DFT results

## Mg2Co3O8 (space group P63mc)
r2SCAN+U and HSE06 results
highest polar longitudinal optical phonon frequency: 766 1/cm

## Hf2Ni2InSb (space group I-42d)
r²SCAN results
highest polar longitudinal optical phonon frequency: 251 1/cm

## rhombohedral Cs₂Cu₃HfF₁₂ (space group R-3m)
r2SCAN and HSE06 results
highest polar longitudinal optical phonon frequency: 595 1/cm

## LuMn2O5 (space group Pbam)
r2SCAN+U and HSE06 results
highest polar longitudinal optical phonon frequency: 741 1/cm

## BaSiO3 (space group C2/c)
r²SCAN results
highest polar longitudinal optical phonon frequency: 1118 1/cm

## Sn2SeS3 (space group P-1)
r2SCAN and r2SCAN+rVV10 results
highest polar longitudinal optical phonon frequency: 343 1/cm

## BaYAgS3 (space group Cmcm)
r²SCAN results
highest polar longitudinal optical phonon frequency: 295 1/cm

## tetragonal Mg₁₄CoMnO₁₆ (space group P4/mmm)
r2SCAN+U and HSE06 results
highest polar longitudinal optical phonon frequency: 705 1/cm

## K2PtBr4 (space group P4/mmm)
r2SCAN and r2SCAN+rVV10 results
highest polar longitudinal optical phonon frequency: 233 1/cm

## orthorhombic Ba₂SrTe₃ (space group Immm)
r2SCAN and r2SCAN+rVV10 results
highest polar longitudinal optical phonon frequency: 151 1/cm

## trigonal MgAl₂O₄ (space group P3m1)
r²SCAN results
highest polar longitudinal optical phonon frequency: 859 1/cm

## monoclinic Ca(NH₂)₂ (space group P2₁/c)
r²SCAN results
highest polar longitudinal optical phonon frequency: 3485 1/cm

## monoclinic SO₃ (space group P2₁/c)
r2SCAN and r2SCAN+rVV10 results
highest polar longitudinal optical phonon frequency: 1532 1/cm

## tetragonal LiAlO₂ (space group I4₁/amd)
r²SCAN results
highest polar longitudinal optical phonon frequency: 860 1/cm

## BaCo(SO4)2 (space group P-1)
r2SCAN+U and HSE06 results
highest polar longitudinal optical phonon frequency: 1276 1/cm

## hexagonal W₃MoSe₈ (space group P-6m2)
r2SCAN and r2SCAN+rVV10 results
highest polar longitudinal optical phonon frequency: 355 1/cm